Simulation summary

| Crystal | Symmetry | Case | Method | Remark | γ_surf [J/m²] | observed |
|---|---|---|---|---|---|---|
| rhombohedral Ba₂N (barium nitride) | #166 | (112̄0)-oriented surface, 9.8 Å thick | LDA | - | 0.65 | - |
| cubic Pt | #225 | (110)-oriented surface, 6.9 Å thick | r2SCAN | - | 2.05 | Pt (Fm-3m): mean surface energy = 2.28 J/m² (polycrystal) |
| cubic Ru-Co-Sn compound Ru₂CoSn | #225 | (110)-oriented surface, 8.8 Å thick | PBE | - | 1.61 | - |
| hexagonal Ta₂VN₃ (tantalum vanadium nitride) | #189 | (101̄1)-oriented surface, 9.6 Å thick | PBE | doubtful: it includes the strain energy of another functional's geometry | 2.37 | - |
| CaGa2GeTe | P63mc | (11-20) surface, 8.5 Å film | PET-MAD-S 1.6 (machine-learned potential) | - | 0.68 | - |
| tetragonal TaVC₂ (tantalum vanadium carbide) | #123 | (110)-oriented surface, 8.6 Å thick | PW91 | doubtful: it includes the strain energy of another functional's geometry | 1.40 | - |
| orthorhombic TiPtSi (titanium platinum silicide) | #62 | (001)-oriented surface, 11.0 Å thick | LDA | doubtful: it includes the strain energy of another functional's geometry | 2.83 | - |
| orthorhombic Ba-Sn compound BaSn | #63 | (001)-oriented surface, 14.2 Å thick | MS2 | doubtful: it includes the strain energy of another functional's geometry | 0.56 | - |
| Ta2NbC3 | P-3m1 | (10-10) surface, 11.0 Å film | PET-OMat-S (machine-learned potential) | - | 3.05 | - |
| GaInAsBi | P3m1 | (11-20) surface, 4.3 Å film | PET-OMat-S (machine-learned potential) | - | 0.28 | - |
| LaAu | Cmcm | (010) surface, 22.7 Å film | r2SCAN | doubtful: it includes the strain energy of another functional's geometry | 0.76 | - |
| PdAu4 | C2/m | (001) surface, 12.0 Å film | EAM (force field) | - | 1.14 | - |
| tetragonal Pd-Zn-Al compound PdZnAl₄ | #97 | (100)-oriented surface, 9.3 Å thick | PBE | - | 1.00 | - |
| D019 Ti₃Ga | #194 | (0001)-oriented surface, 16.1 Å thick | r2SCAN | - | 2.12 | - |
| hexagonal TaSi (tantalum silicide) | #194 | (0001)-oriented surface, 9.8 Å thick | PBEsol | doubtful: it includes the strain energy of another functional's geometry | 1.40 | - |
| TiFeS2 | P-3m1 | (10-10) surface, 8.7 Å film | vdW-DF2 | doubtful: it includes the strain energy of another functional's geometry | 0.59 | - |